| formula | system | method | remark | result |
|---|---|---|---|---|
| O-vacancy complex with 2 N in place of 2 neighboring O, near the interface between amorphous HfO2 and the amorphous In3GaZn2O8 beneath it | a-In3GaZn2O8 side of interface 1, d = 0.5 Å | HSE06 | one site in one model; involves a charge at which two N have bonded as N2 or its anion; the defect moves or rebonds away from this site; this method missed its lab check | isotropic HFCC (14N) of the atom with the largest spin population, charge state +5 21.5 MHz |
| N_O near the SiO2/Al0.25Ga0.75N polar-face interfaces | 2.1 Å from interface 2 into the amorphous SiO2, N-polar (000-1) Al0.25Ga0.75N/SiO2 interface, site with 1 Ga + 1 Si neighbours | HSE06 | one site in one model; this method missed its lab check | isotropic HFCC (14N) of the atom with the largest spin population, charge state +2 44.5 MHz |